Computed values

compound; case; theory; remark; result
Al on N's site in a stack of monoclinic ZrO₂(010) between TiN(001) electrodes; 2.4 Å from the outermost electrode plane at interface 1, site bonded to 5 Ti, 9.2×10¹³ cm⁻²; LAK; "one site in one model; the defect moves or rebonds away from this site; includes another atom's leaving its site; includes a wider rearrangement of the stack; not checked against measurements"; formation energy at the electrode's Fermi level (against fcc Al and N2 molecules) 3.46 eV
C vacancy in a stack of monoclinic HfO2(001) between Ti3AlC(001) electrodes; 2.0 angstrom beneath interface no. 1 within the electrode, bonding partners 6 Ti, 7.5×10¹³ per square centimetre; DFT (PBEsol); "one site in one model; not checked against measurements"; formation energy at the electrode's Fermi level (against graphite) 2.25 eV
Mo on Si's site in a stack of amorphous SiO2 between Mo(110) electrodes with 1.8 more O per nm²; 2.4 Å from the outermost electrode plane at interface 1, site bonded to 4 O, 8.9×10¹³ cm⁻²; DFT (PBEsol); "one site in one model; includes another atom's leaving its site; includes a wider rearrangement of the stack; not checked against measurements"; formation energy at the electrode's Fermi level (against bcc Mo and Si) 2.11 eV
oxygen interstitial in an amorphous HfO₂ capacitor stack with Pt(111) electrodes; interface 1, 2.9 Å on the electrode side, density per area 9.9×10¹³ cm⁻²; hybrid DFT (HSE06); "one site in one model; run without spin; not checked against measurements"; formation energy at the electrode's Fermi level (against O2 molecules) 0.95 eV
H on O's site in a stack of orthorhombic Hf0.5Zr0.5O2 between W(001) electrodes; 1.9 Å from the electrode's outer plane at interface 1, at a site bonded to 2 Hf + 1 W, 7.5×10¹³ per cm²; hybrid DFT (HSE06); "one site in one model; not checked against measurements"; formation energy at the electrode's Fermi level (against H2 molecules and O2 molecules) 4.26 eV
Al on Hf's site in a stack of monoclinic HfO2(010) between TiN(001) electrodes; 3.3 Å from the electrode's outer plane at interface 1, in the monoclinic HfO2, at a site bonded to 7 O, 9.4×10¹³ per cm²; LAK; "one site in one model; not checked against measurements"; formation energy at the electrode's Fermi level (against fcc Al and hcp Hf) 1.12 eV
O vacancy in a TiN(001)/amorphous Ta₂O₅/TiN(001) stack; N = 8.6×10¹³ cm⁻², a-Ta₂O₅ site coordinated to 3 Ta, 5.1 Å from the electrode's outermost plane at interface 1; DFT (r2SCAN); "one site in one model; includes a wider rearrangement of the stack; not checked against measurements"; "formation energy at the electrode's Fermi level (against O2 molecules) 6.01 eV; scavenging energy to move this site's O into the electrode (negative if favourable) (on an inner site of the electrode's N, which is pushed towards the interface or into it) 6.50 eV; scavenging energy to move this site's O into the electrode (negative if favourable) (in a vacancy of N that the electrode already has) 1.29 eV; energy to move this site's O to the nearer interface (negative if favourable) 2.62 eV"
Al_N in the TiN(001)/a-SiO₂/TiN(001) stack with 1.7 excess O per nm²; 2.0 Å from the outermost electrode plane at interface 1, site bonded to 5 Ti, 8.6×10¹³ cm⁻²; DFT (r2SCAN); "one site in one model; the defect moves or rebonds away from this site; not checked against measurements"; formation energy at the electrode's Fermi level (against fcc Al and N2 molecules) 2.66 eV
interstitial H in a stack of amorphous HfO2 and amorphous SiO2 between TiN(001) electrodes with 1.7 more O per nm²; 10.4 Å from the electrode's outer plane at interface 2 (with the amorphous SiO2) and 0.5 Å from the boundary between the oxides, in the amorphous SiO2, 8.6×10¹³ per cm²; DFT (r2SCAN); "one site in one model; includes a wider rearrangement of the stack; only one void was searched; not checked against measurements"; formation energy at the electrode's Fermi level (against H2 molecules) 0.35 eV
oxygen vacancy in TaN(001)/a-Al₂O₃/TaN(001) stack (+4.8 O/nm²); N = 8.0×10¹³ cm⁻², a-Al₂O₃ site coordinated to 3 Al, 5.9 Å from the electrode's outermost plane at interface 1; DFT (r2SCAN); "one site in one model; includes a wider rearrangement of the stack; not checked against measurements"; "formation energy at the electrode's Fermi level (against O2 molecules) 6.79 eV; scavenging energy to move this site's O into the electrode (negative if favourable) (between the electrode's inner atoms) 5.80 eV; energy to move this site's O to the nearer interface (negative if favourable) 3.90 eV"
substitutional C at the O site in an amorphous Al₂O₃ stack between TiN(001) electrodes; distance to the outermost electrode plane 2.1 Å, interface 1, neighbours: 3 Al, 1 Ti, sheet density 8.6×10¹³ cm⁻²; DFT (PBEsol); "one site in one model; includes a wider rearrangement of the stack; not checked against measurements"; formation energy at the electrode's Fermi level (against graphite and O2 molecules) 6.50 eV
O vacancy in a TaN(001)/amorphous HfO₂/TaN(001) stack; N = 8.0×10¹³ cm⁻², a-HfO₂ site coordinated to 4 Hf, 9.1 Å from the electrode's outermost plane at interface 1; hybrid DFT (HSE06); "one site in one model; not checked against measurements"; "formation energy at the electrode's Fermi level (against O2 molecules) 6.10 eV; scavenging energy to move this site's O into the electrode (negative if favourable) (between the electrode's inner atoms) 5.57 eV; scavenging energy to move this site's O into the electrode (negative if favourable) (in a vacancy of N that the electrode already has) 4.57 eV; energy to move this site's O to the nearer interface (negative if favourable) 1.06 eV"
La on Ru's site in a stack of amorphous HfO2 between Ru(0001) electrodes; distance to the outermost electrode plane 1.0 Å, interface 1, neighbours: 1 Hf, 9 Ru, sheet density 10.5×10¹³ cm⁻²; DFT (PBEsol); "one site in one model; the defect moves or rebonds away from this site; not checked against measurements"; formation energy at the electrode's Fermi level (against double hcp La and hcp Ru) -0.24 eV
F_O substitution in the W(110)/amorphous Al₂O₃/W(110) sandwich containing 6.2 extra O per nm²; distance to the outermost electrode plane 1.8 Å, interface 1, neighbours: 1 Al, 3 W, sheet density 8.8×10¹³ cm⁻²; LAK; "one site in one model; the defect moves or rebonds away from this site; not checked against measurements"; formation energy at the electrode's Fermi level (against F2 molecules and O2 molecules) 0.26 eV
La on Si's site in a stack of amorphous SiO2 between TaN(001) electrodes with 4.0 more O per nm²; 3.7 Å from the electrode's outer plane at interface 1, in the amorphous SiO2, at a site bonded to 4 O, 8.0×10¹³ per cm²; hybrid DFT (HSE06); "one site in one model; includes another atom's leaving its site; a hybrid's energy for a metal is a doubtful reference; not checked against measurements"; formation energy at the electrode's Fermi level (against double hcp La and Si) -2.44 eV
N interstitial in a stack of monoclinic HfO₂(010) between two W(110) electrodes; interface 1, 1.3 Å from the electrode's surface plane, 9.4×10¹³ /cm²; hybrid DFT (HSE06); "one site in one model; not checked against measurements"; formation energy at the electrode's Fermi level (against N2 molecules) -2.78 eV
N interstitial in a stack of monoclinic HfO₂(010) between two Mo(110) electrodes; interface 1, 1.4 Å from the electrode's surface plane, 9.4×10¹³ /cm²; DFT (PBEsol); "one site in one model; not checked against measurements"; formation energy at the electrode's Fermi level (against N2 molecules) -2.85 eV
N vacancy in a stack of orthorhombic Hf0.5Zr0.5O2 between TiN(111) electrodes; 3.5 angstrom beneath interface no. 1 within the electrode, bonding partners 6 Ti, 6.3×10¹³ per square centimetre; DFT (r2SCAN); "one site in one model; not checked against measurements"; formation energy at the electrode's Fermi level (against N2 molecules) 3.08 eV
Cl on the O site of an amorphous Al₂O₃ film stacked between Ru(0001) electrodes; distance to the outermost electrode plane 2.0 Å, interface 1, neighbours: 2 Al, 1 Ru, sheet density 10.5×10¹³ cm⁻²; LAK; "one site in one model; the defect moves or rebonds away from this site; not checked against measurements"; formation energy at the electrode's Fermi level (against Cl2 molecules and O2 molecules) 1.49 eV
Si_Al in the Mo(110)/a-Al₂O₃/Mo(110) stack with 6.2 excess O per nm²; 2.9 Å from the outermost electrode plane at interface 1, site bonded to 5 O, 8.9×10¹³ cm⁻²; DFT (r2SCAN); "one site in one model; includes another atom's leaving its site; includes a wider rearrangement of the stack; not checked against measurements"; formation energy at the electrode's Fermi level (against Si and fcc Al) 0.56 eV
interstitial O in a stack of a-SiO₂ between W(110) electrodes, O-enriched by 1.8 per nm²; interface 1, 1.2 Å from the electrode's surface plane, 8.8×10¹³ /cm²; LAK; "one site in one model; not checked against measurements"; formation energy at the electrode's Fermi level (against O2 molecules) -4.12 eV
interstitial H in a stack of amorphous SiO2 between Ru(0001) electrodes with 1.1 more O per nm²; 3.2 Å inside the electrode from interface 2, 10.5×10¹³ per cm²; LAK; "one site in one model; not checked against measurements"; formation energy at the electrode's Fermi level (against H2 molecules) 0.35 eV